compound & symmetry & case & method & remark & result \\
\hline
ordered Hf$_{0.75}$Zr$_{0.25}$S$_{0.5}$Se$_{1.5}$ & Pm & - & r2SCAN+D3(BJ) & - & atomic volume 25 Å^3/atom \\
RuTi$_{3}$(100) slab & Immm & 9.2 Å film & DFT (PBEsol) & - & E$_{vac}$ − E$_{F}$ 3.6 eV \\
Hg$_{4}$Mg$_{2}$SSe$_{5}$ & P1 & - & r2SCAN meta-GGA & - & directional harmonic mean hole mass ⟨1/m$_{h}$*⟩⁻¹ 0.182 m₀; G$_{VRH}$ 14.91 GPa; modulus of elasticity (Hill average) 40.75 GPa; formation energy referenced to the Cm phases of MgHg$_{2}$S$_{3}$ and MgHg$_{2}$Se$_{3}$ 3.462 meV per atom; Poisson's ratio from the Hill-averaged bulk and shear moduli 0.367; longitudinal wave velocity of the polycrystalline aggregate 3.336 km/s \\
Cl$_{2}$CoO$_{8}$ & R$\bar{3}$ & sheet, 2 layers & HISS & - & calculated E$_{gap}$ 6.5 eV \\
LaRuIrB2 & I-4m2 & - & PET-OMat-S (machine-learned potential) & - & incompressibility 126 GPa \\
S$_{4}$SnZr & Pmc2$_{1}$ & - & rVV10 & - & formation energy per atom -1.0 eV/atom \\
CuGa$_{4}$Pd$_{3}$Y$_{2}$ & P$\bar{4}$m2 & neutral palladium monovacancy ($\mathrm{V_{Pd}}$) (4-fold site), 30-atom cell, from the pure elements & PET-MAD-S 1.6 (machine-learned potential) & doubtful: it relaxed to a cell whose proportions differ from the given one's by over 8% & ΔE$_{f}$ 1.1 eV \\
TaW3S7Se & Pm & P substituting for S (site 5 of 7), 1 in 28 & PET-OMat-S (machine-learned potential) & doubtful: it includes the strain energy of another functional's geometry & substitution energy E$_{sub}$ 1.8 eV \\
PbSSnTe & Cm & - & PET-OMat-S (machine-learned potential) & - & atomic volume 31 Å^3/atom \\
ordered GaAs$_{0.5}$Sb$_{0.5}$ & P1 & germanium at the gallium position ($\mathrm{Ge_{Ga}}$) (site 8 of 8), 1 in 16 & DFT-LDA & doubtful: it includes the strain energy of another functional's geometry & substitution energy E$_{sub}$ 1.0 eV \\
Co$_{2}$Ni$_{2}$Ru(100) slab & C2/m & 7.2 Å film & AM05 & - & E$_{vac}$ − E$_{F}$ 4.7 eV \\
Ge$_{4}$SiSn & Pm & neutral silicon antisite on the tin site ($\mathrm{Si_{Sn}}$) (next to 4 Ge), 24-atom cell, from the pure elements & HSE06 hybrid DFT & doubtful: it includes the strain energy of another functional's geometry & ΔE$_{f}$ -0.1 eV \\